DFT-LDA run on Fe3NiB4 in Pm (remark: doubtful: it includes the strain energy of another functional's geometry) finished: formation energy = -0.49 eV per atom
DFT-LDA run on GeSb2Se2Te2 in R-3m finished: density of states within about 0.2 eV of the Fermi level = 0.113 states/eV per atom, shear modulus (Hill average) = 32.78 GPa, Young's modulus (Hill average) = 82.91 GPa, elastic constant C11 = 99.78 GPa, elastic constant C12 = 25.13 GPa, elastic constant C13 = 49.04 GPa
SevenNet-0 (machine-learned potential) run on Sc₂TiSiO₇ in Cm, Cuᵢ×, 33-atom simulation cell, with respect to the elemental phases finished: formation energy = 2.82 eV
GGA-PBEsol run on cesium hafnium chloride in Fm-3m, V(Cs)×, 36-atom simulation cell, with respect to the elemental phases finished: formation energy = 5.63 eV
DFT-LDA run on NbWS2Se2 in Pm, As substituting for Se (site 4 of 4), 12.5% As finished: density of states within about 0.4 eV of the Fermi level = 0.484 states/eV per atom
r2SCAN+rVV10 run on Cu3VSe4 in P-43m, Cl substituting for Se, 1 in 16 finished: net spin moment of the cell = 1 μB, largest spin moment on one atom = 1.170 μB
r2SCAN meta-GGA run on ordered Sn₀.₅Ge₀.₅S(010) surface in Cm, 3.9 Å thick film finished: ionization energy = 5.08 eV
MACE-MPA-0 (machine-learned potential) run on auric sulfide(010) surface in Fdd2, 3.6 Å thick film finished: surface energy = 0.34 J/m²
GGA-PBE run on yttrium tantalate(001) surface in P2₁, 10.8 Å thick film finished: electron affinity = 1.12 eV
SevenNet-0 (machine-learned potential) run on alpha-cristobalite GeO2 in P41212, N substituting for O, 1 in 16 finished: substitution energy = 4.65 eV
GGA-PBE run on Y₂Sc₂InN₅ in I4/mmm finished: elastic Debye temperature = 633.4 K
GGA-PBEsol run on TiMoSi₂ in Pmm2, In(Si) (next to 2 Mo, 6 Si and 4 Ti), 1 out of 16 finished: density of states within about 0.4 eV of the Fermi level = 0.495 states/eV per atom
GGA-PBEsol run on lithium hydride in Fm-3m finished: hole mass (harmonic mean over directions) = 0.378 m_e, highest zone-centre vibration of the computed cell = 1030 cm⁻¹
GGA-PBE run on wurtzite indium arsenide(10-10) surface in P6₃mc, 3.8 Å thick film finished: electron affinity = 3.75 eV; vs lab value: InAs (zincblende, F-43m): electron affinity = 4.92 eV (298 K)
SevenNet-0 (machine-learned potential) run on YFeNiPt₃ in P-6m2 finished: formation energy = -0.55 eV per atom
rVV10 run on ordered W₀.₂₅Mo₀.₇₅Te₂ in Imm2 finished: calculated widest gap near the Fermi level = 0.719 eV, calculated gap between filled and empty levels = 0.719 eV
GGA-PBEsol run on ordered Hf₀.₅Zr₀.₅N(11-20) surface in P-6m2, 7.9 Å thick film finished: work function = 3.87 eV
GGA-PBEsol run on ordered In₀.₅Ga₀.₅AlSb₀.₅As₂.₅ in Cm finished: density = 4.862 g/cm³, mean distance to the nearest neighbour = 2.499 Å, lattice constant a = 14.23 Å, lattice constant b = 4.112 Å, lattice constant c = 9.523 Å, β of the conventional cell = 115.7 °
r2SCAN meta-GGA run on beta-iron monoboride(010) surface in Pnma, 4.4 Å thick film finished: density of states within about 0.2 eV of the Fermi level = 0.541 states/eV per atom, spin polarisation near the Fermi level = -46.77 %, largest spin moment on one atom = 2.179 μB
GGA-PBEsol run on ordered Ge₀.₈₇₅Si₀.₁₂₅ in R3, B(Si), 1 out of 4 finished: density of states within about 0.4 eV of the Fermi level = 0.168 states/eV per atom
vdW-DF-cx run on MgCu2-type SrAl₂ in Fd-3m, V(Sr)×, Sr-rich case, periodic cell with 48 atoms (remark: doubtful: it includes the strain energy of another functional's geometry) finished: formation energy = 2.25 eV
DFT-LDA run on hafnon (hafnium silicate), (110) facet, 11.6 Å thick film finished: electron affinity = 3.69 eV
GGA-PBEsol run on Zn6SSe5 in P1 finished: lattice constant a = 3.942 Å, lattice constant b = 6.475 Å, lattice constant c = 10.43 Å
PBE+D3 run on α-AuSe in C2/m, sheet, 1 layer finished: work function = 5.01 eV
GGA-PBE run on Pt₂Pd₄GeSi₂ in Amm2, Ni(Pt) (4-fold site), 1 out of 8 finished: lattice constant a = 3.584 Å, lattice constant b = 11.20 Å, lattice constant c = 6.641 Å, mean distance from the doped site to its 4 nearest neighbours = 2.405 Å, change in volume per atom = -1.429 %
r2SCAN meta-GGA run on RuNiSnSi in Pmn2₁ finished: density of states within about 0.4 eV of the Fermi level = 0.409 states/eV per atom
GFN1-xTB (tight binding) run on ordered Si₀.₅Ge₀.₅ in Iba2, As(Si), 12.5% As substitution finished: density of states within about 0.4 eV of the Fermi level = 0.268 states/eV per atom
GGA-PBE run on wurtzite aluminum nitride(11-20) surface, 9.3 Å thick film finished: electron affinity = 2.80 eV; vs lab value: AlN (P63mc): electron affinity = 1.9 eV
HSE06@PBE run on ordered SrCaSi₀.₅Ge₀.₅(100) surface in Pmn2₁, 9.8 Å thick film finished: ionization energy = 3.06 eV
GGA-PBEsol run on GaAlNAs(11-20) surface in R3m, 3.6 Å thick film finished: electron affinity = 3.54 eV
GGA-PBE run on ordered Sn₀.₂₅Ge₀.₂₅Si₀.₅O₂ in Cmmm, V(Si)×, 24-atom simulation cell, with respect to the elemental phases finished: formation energy = 12.88 eV
DFT-LDA run on ordered GaP₀.₄As₀.₄Sb₀.₂(11-20) surface in R3m, 4.1 Å thick film (remark: doubtful: it includes the strain energy of another functional's geometry) finished: surface energy = 0.63 J/m²